Calculated properties

Y3SbAs2 (P-3m1) was studied in r²SCAN+rVV10, where its real part of the relative permittivity at 633 nm equals 11 and its dielectric loss factor ε″ at 633 nm wavelength equals 10.

Within r²SCAN, Fe3Pt (Fm-3m) (remark: metallic, and in good metals electrons carry most of the heat) is found to have a Pugh ratio (K/G) of 2.54, a P-wave velocity VP of 5.11 km/s, a transverse acoustic velocity of 2.60 km/s, a mean sound velocity vm of 2.91 km/s, a Debye characteristic temperature of 368 K and a lower limit of lattice thermal conductivity of 1.0 W/mK.

Ba2Pt6SnSb (C2/m) was studied in r²SCAN, where its CIE 1976 lightness equals 79, its redness (a*) equals 0.00, its colour coordinate b* equals 2 and its CIE 1976 a,b chroma equals 2.

Within r²SCAN+rVV10, SrTeO3 (R-3) is found to have a formation energy from the elements of -2.1 eV per atom.

Within r²SCAN, MgPtO3 (Cmcm) is found to have a splitting of the top two valence bands of 0.02 eV.

Within r²SCAN, Fe4Rh3Ir (Pmmm) is found to have a computed SOC-corrected band gap of 0.00 eV.

Within r²SCAN, Na3RuO4 (C2/m) is found to have a mean Bader charge on sodium atoms of 0.87 e, a mean Bader charge on ruthenium atoms of 2.03 e and a mean Bader charge on oxygen atoms of -1.16 e.

RbLuHgS3 (Cmcm) was studied in r²SCAN + SOC, where its VB spin splitting equals 0.00 meV, its coefficient α of the SOC-induced valence-band spin splitting equals 0.00 eV Å, its conduction-band spin splitting Δc equals 0.00 meV and its spin-splitting parameter α of the conduction band equals 0.00 eV Å.

Within r²SCAN, FrAlF4·2H2O (C2/c) is found to have a formation energy from the elements of -2.3 eV per atom.

Within r²SCAN + SOC, MgHgZn2S4 (I-42m) is found to have a VB spin splitting of 0.00 meV and a conduction-band spin splitting Δc of 0.00 meV.

Within r²SCAN+rVV10, C16H6S6 (C2/c) is found to have a shortest C–H bond length of 1.08 Å, a smallest carbon–carbon separation d_min of 1.37 Å and a shortest C–S bond length of 1.72 Å.

BaCuIn6 (P4/mmm) was studied in r²SCAN, where its imaginary part of the interband dielectric function at 0.5 eV equals 101, its imaginary part of the interband dielectric function at 0.75 eV equals 42, its imaginary part of the interband dielectric function at 1 eV equals 38, its imaginary part of the interband dielectric function at 1.25 eV equals 29, its imaginary part of the interband dielectric function at 1.5 eV equals 25 and its imaginary part of the interband dielectric function at 2 eV equals 25.